orthorhombic tantalum vanadium titanium oxide TaVTi₂O₈ (space group Immm)
functional: GGA-PBEsol
remark: doubtful: it includes the strain energy of another functional's geometry
enthalpy of mixing ΔH_mix from the Cmmm end members TaTiO₄ and VTiO₄: -56.58 meV/atom